At the r²SCAN level, hexagonal antiperovskite Ba3SbN (P63/mmc) shows an energy of formation of -1.09 eV/atom.
At the HSE06+D3 level, TiSiSe3 (R-3) shows an energy of formation of -0.93 eV/atom.
As measured, Cr2O3(H2O) (phase not stated) has a formation enthalpy of -358 kcal/mol (298 K). According to r²SCAN+rVV10, tetragonal CrO(OH) (chromium oxyhydroxide) (P41) has an energy of formation of -1.83 eV/atom.
According to GGA-PBE, orthorhombic Co4Pt (Pnma) has an energy of formation of -0.05 eV/atom.
At the r²SCAN+rVV10 level, rhombohedral YSc6NI12 (R-3) shows an energy of formation of -1.40 eV/atom.
According to GGA-PBE, orthorhombic BiVO4 (BVO) (Cmcm) has an energy of formation of -1.80 eV/atom.
At the r²SCAN+rVV10 level, orthorhombic TlAuS (Cmcm) shows an energy of formation of -0.27 eV/atom.
At the HSE level, orthorhombic LiFeTcO4 (Imma) shows an energy of formation of -1.70 eV/atom.
At the r²SCAN level, tetragonal Mn2FeP (I-4) shows an energy of formation of -0.33 eV/atom.
According to r²SCAN, Li2ScTa2N5 (C2/m) has an energy of formation of -1.43 eV/atom.
According to r²SCAN, trigonal La8Bi3I8 (P-3m1) has an energy of formation of -1.46 eV/atom.
According to r²SCAN+U, BaFe4O5 (Immm) has an energy of formation of -1.69 eV/atom.